Computed values

Task: estimate the HSE06+rVV10 on r2SCAN+rVV10 geometries result for Cd single atom + V_S(top) in free-standing GaS monolayer (remark: the same calculation in r2SCAN+rVV10 missed its lab check).
Answer: energy at the top of the pass-through barrier, relative to the atom far from the sheet 1.77 eV and transition-state energy for passing through the sheet, relative to an adatom on the pristine sheet 1.94 eV

Task: estimate the r2SCAN+rVV10 result for one S atom on suspended single-layer hexagonal BN containing a one-ring (six-atom) vacancy with 6 edge atoms each passivated by a single H (remark: r2SCAN+rVV10 missed the one such barrier measured; bonds of the sheet break open).
Answer: ΔE from the free atom to the saddle point for through-sheet diffusion 0.98 eV and energy relative to an adatom on the pristine sheet, at the transition state for passing through 1.72 eV

Q: What does r2SCAN+rVV10 give for one P atom on free-standing pristine monolayer 1H-WS2 (remark: r2SCAN+rVV10 missed the one such barrier measured)?
A: The ΔE from the free atom to the saddle point for through-sheet diffusion is 3.39 eV.

Q: What does HSE06+rVV10 on r2SCAN+rVV10 geometries give for one Zr atom on a free-standing octahedral (1T) PtSe2 monolayer missing one Se atom from the upper face and a nearest Se atom from the lower face (remark: the same calculation in r2SCAN+rVV10 missed its lab check; may not be converged)?
A: The energy at the top of the pass-through barrier, relative to the atom far from the sheet is -7.11 eV and the transition-state energy for passing through the sheet, relative to an adatom on the pristine sheet is -3.52 eV.